AcPdSn (Imm2) / PBEsol, at 300 K with vibrations / V(300 K) from PBEsol including phonons 26.00 Å³/atom